First-principles data

| Formula | Symmetry | System | Theory | Remark | Zn local moment for q = +1 (PAW sphere) [μB] |
|---|---|---|---|---|---|
| ordered Hf0.5Zr0.5O2 | Cmmm, No. 65 | zinc at the hafnium position (ZnHf) | r²SCAN | this charge state isn't settled | 0.03 |